| Compound | Symmetry | System | Method | Result |
|---|---|---|---|---|
| trigonal GeBi$_2$Sb$_2$Te$_7$ | P$\bar{3}$m1, #164 | -3.6% biaxial strain in the (0001) plane | rev-vdW-DF2 | strain-induced change in total energy 20.00 meV per atom; average in-plane normal stress (+ tensile, − compressive) -2.763 GPa |
| Rb2Se3 | Cmc21 | - | RPBE | computed band-gap energy 0.8 eV |
| hexagonal AlW$_6$SiC$_4$ | P$\bar{6}$m2, #187 | - | LDA | DOS within ~0.4 eV of E$_F$ 0.614 states/eV per atom |
| monoclinic MnTi$_2$Ca$_2$O$_8$ | C2/m, #12 | +2% biaxial strain in the (001) plane, other dimensions held | PBEsol | net magnetization 0.2 μ_B/atom |